Within HISS, a (110)-oriented slab of PbSbO2I (roughly 11 angstroms thick, using the ordered phase's crystallographic axes, outermost iodine atoms replaced by bromine) is found to have a theoretical E_gap of 3.65 eV.
the (110) half-Heusler ZrRuSb surface (t_film = 6.6 Å) was studied in HSE06, where its theoretical E_gap equals 0.00 eV.